First-principles data

chalcopyrite ZnSnAs2, +1% biaxial strain in the (001) plane, other dimensions held by PET-MAD-S 1.6 (machine-learned potential) (remark: without LO-TO splitting) → top optical phonon 228 cm⁻¹
cubic BAsO4 (F-43m, cubic), on the lattice of BNbO4 by r2SCAN meta-GGA (remark: without LO-TO splitting) → top optical phonon 904 cm⁻¹